Calculated properties

KAt(110) surface in Fm$\bar{3}$m, 12.7-Å-thick slab
functional: DFT (r2SCAN)
electron affinity (EA): 1.9 eV

InSbSe in Pm, 2D sheet, 4 ML
functional: HSE06+D3
remark: doubtful
electron affinity (EA): 3.5 eV

Sc$_{3}$BiS$_{6}$(010) surface in P2$_{1}$/m, 7.5-Å-thick slab
functional: TM
electron affinity (EA): 4.1 eV

SrYAgSe3 in P21/m, (100) surface, 8.0 Å film
functional: HSEsol
electron affinity (EA): 3.9 eV

CdHgZn3Te5 in Cm, (010) surface, 8.8 Å film
functional: DFT (PBEsol)
electron affinity (EA): 3.7 eV

LiLuTe2 in P-3m1, (11-20) surface, 6.3 Å film
functional: DFT (LDA)
electron affinity (EA): 4.1 eV

InAlS$_{2}$(100) surface in I4/mcm, 7.8-Å-thick slab
functional: hybrid DFT (HSE06)
electron affinity (EA): 4.9 eV

FrGaP(100) surface in Immm, 7.7-Å-thick slab
functional: r2SCAN+SOC
electron affinity (EA): 2.3 eV

NaGeP in P63mc, (11-20) surface, 9.0 Å film
functional: HISS
electron affinity (EA): 3.2 eV

BaHfAs$_{2}$(11$\bar{2}$0) surface in R$\bar{3}$m, 8.0-Å-thick slab
functional: r2SCAN+SOC
electron affinity (EA): 2.9 eV

GaAlSe$_{3}$ in C2/m, 2D sheet, layer count 1
functional: r2SCAN+D3(BJ)
electron affinity (EA): 4.3 eV

In2AlN3 in I-4m2, (100) surface, 10.1 Å film
functional: DFT (r2SCAN)
electron affinity (EA): 4.5 eV